Computed values

Crystal  Symmetry  System  Method  Remark  Result
(010)-oriented CaPb2Te3 surface  Immm, #71  film thickness 9.6 Å  LDA  doubtful: it includes the strain energy of another functional's geometry  surface energy per unit area 0.38 J m-2
Cs2Cu2CrTe4  C2/m, #12  -  PBEsol+DMFT  -  maximum dynamically screened moment of a d shell in the paramagnetic state 3.524 μ_B; maximum short-time (τ = 0) d-shell moment 3.715 μ_B